Computed values

Within DFT (r2SCAN), Nb8Mn (100) in I4/mmm, no. 139 (19.3 Å thin film) is found to have a γ_surf of 2.42 J m-2. Within DFT (PBEsol), neutral hydrogen in an interstitial position in Rb2KAs in P63/mmc, no. 194 (32-atom supercell) is found to have a N(E) within ~0.4 eV of EF of 1.058 states/eV per atom. Ba6Sr8Ca (10-11) in R-3, no. 148 (8.6 Å thin film) was studied in sX-LDA, where its computed energy gap equals 0.00 eV. Within DFT (LDA), Y2Ag2S2TeSe in P1 is found to have an atomic volume of 22.7 Å^3/atom. Within DFT (r2SCAN), silver substituting for iridium in IrPd3Al4 in R3, no. 146 (1 in every 4 substituted) is found to have a ΔE_sub of 1.33 eV. A neutral manganese-on-iron antisite in Mn3Fe3Ge2 in P-6m2, no. 187 (24-atom supercell) was studied in DFT (PBEsol), where its N(E) within ~0.4 eV of EF equals 0.991 states/eV per atom, its spin polarization around the Fermi energy equals 6.97 %, its total spin magnetic moment of the cell equals 28.54 μB and its largest single-site spin moment (m_max) equals 1.684 μB. Within MACE-MPA-0 (machine-learned potential), Zr3SnSi in Cmmm is found to have an elastic Debye temperature θD of 388.4 K. Within SG4, In substituting for Cu in L12 AuCu3 in Pm-3m (4.17% In) is found to have a N(E) within ~0.4 eV of EF of 0.309 states/eV per atom. Calcium substituting for palladium in TaPd in P4/nmm, no. 129 (1 in every 16 substituted) was studied in hybrid DFT (HSE06), where its N(E) within ~0.4 eV of EF equals 0.527 states/eV per atom. Within MACE-MPA-0 (machine-learned potential), Ca4Ir4SO13 in P1, no. 1 (close dopant pair) is found to have a pair association energy (negative favors association) of 0.067 eV. Within DFT (r2SCAN), a neutral C interstitial in Ti4SbN2S in P-6m2 (32-atom cell) is found to have a max. displacement of host atoms of 0.278 angstrom. Within r2SCAN+SOC, Pt2MgGa2 in Cm, no. 8 (remark: doubtful: it includes the strain energy of another functional's geometry) is found to have an enthalpy of mixing ΔH_mix from the P-3m1 end members Pt2Mg3 and Pt2Ga3 of -67.89 meV atom⁻¹. Within mBEEF, chlorine substituting for oxygen (next to 1 H and 1 Se) in potassium hydrogen selenite in P-1, no. 2 (1 in every 12 substituted) is found to have a total spin magnetic moment of the cell of 1 μB and a largest single-site spin moment (m_max) of 0.380 μB. Within PET-OMAD-S (machine-learned potential), lead substituting for tin in Pt9ZnSn2 in P4/mmm, no. 123 (1 in every 8 substituted) is found to have a ΔE_sub of 1.28 eV. Germanium substituting for carbon (next to 6 Ti) in Ta2Ti3C5 in R-3m, no. 166 (1 in every 20 substituted) was studied in BEEF-vdW, where its ΔE_sub equals 3.34 eV. A neutral Cu interstitial in LaAuO3 in P21/m (30-atom cell) was studied in DFT (r2SCAN) (remark: doubtful), where its computed width of the largest electronic gap close to EF equals 0.879 eV. PdAl4Si in I41/amd was studied in TM (remark: doubtful: it includes the strain energy of another functional's geometry), where its formation enthalpy equals -0.24 eV per atom. Within DFT (r2SCAN), CdZnO2 (100) in Pna21, no. 33 (8.8 Å thin film) is found to have an electron affinity of 4.79 eV. Within DFT (r2SCAN), Fe substituting for Al (site 4 of 4) in Ta2NbAl9 in I4/mmm (1 in 36) is found to have a unit-cell parameter a of 3.837 angstrom, a lattice constant c of 25.54 angstrom, an average distance from the impurity site to the 12 nearest atoms of 2.804 angstrom and an atomic volume change ΔΩ/Ω0 of -0.071 %. Co2ZnAl3 (110) in P4/mmm, no. 123 (8.1 Å thin film) was studied in MVS, where its computed energy gap equals 0.00 eV. Neutral hydrogen in an interstitial position in VPd5Au2 in I4/mmm, no. 139 (32-atom supercell) was studied in HSE12s (remark: doubtful: the cells may be in different spin or electronic states, so their differences needn't come from the stated change), where its N(E) within ~0.4 eV of EF equals 0.276 states/eV per atom. SnGe2SiO8 in P2/m, no. 10 was studied in MACE-MPA-0+D3(BJ) (machine-learned potential), where its atomic volume equals 9.8 Å^3/atom. Within hybrid DFT (HSE06), Y2Sc4Sn3O2 (101) in I4/mmm, no. 139 (8.5 Å thin film) is found to have an electron affinity of 2.81 eV. A neutral copper-on-manganese antisite in GdMn4Cu3O12 in Im-3, no. 204 (vs. pure elements, 40 atoms/cell) was studied in DFT (PBEsol), where its formation energy E_f equals 3.32 eV. A neutral O vacancy in HfGeO4 in P4/nbm (48-atom cell, from the pure elements) was studied in DFT (r2SCAN), where its formation energy E_f equals 4.51 eV. Within PET-OMAD-S+D3(BJ) (machine-learned potential), Sc2AsPS8 in P1, no. 1 is found to have a formation enthalpy of -0.98 eV per atom. Within r2SCANh, boron substituting for silicon in Cu2MnSiSe4 in I-42m, no. 121 (1 in every 4 substituted) is found to have a computed gap between the highest occupied and lowest unoccupied levels of 0.000 eV, a total spin magnetic moment of the cell of 19 μB and a largest single-site spin moment (m_max) of 4.434 μB. TiNbMoZn in P4mm, no. 99 was studied in SevenNet-l3i5 (machine-learned potential), where its isotropic shear modulus μ (Hill approximation) equals 25.45 GPa, its VRH Young's modulus equals 72.38 GPa, its C11 equals 191.2 GPa, its C12 equals 148.1 GPa, its C13 equals 139.8 GPa and its C33 equals 165.7 GPa. Lithium substituting for palladium (site 6 of 7) in Pd13B2 in P-1, no. 2 (1 in every 26 substituted) was studied in hybrid DFT (HSE06), where its ΔE_sub equals -0.77 eV. Within SevenNet-l3i5 (machine-learned potential), Sr2SiGeS6 in Fm-3m, no. 225 is found to have an atomic volume of 22.3 Å^3/atom. Within hybrid DFT (HSE06), a (110) thin film of RhPt4 (around 9 Å thick, {210} surface in the parent cubic setting) is found to have a N(E) within ~0.2 eV of EF of 0.692 states/eV per atom. Within hybrid DFT (HSE06), a neutral antimony-on-hafnium antisite (4-fold site) in Hf5Sb3 in Fmmm, no. 69 (32-atom supercell, Hf-rich conditions) (remark: doubtful: it includes the strain energy of another functional's geometry) is found to have a formation energy E_f of 5.17 eV.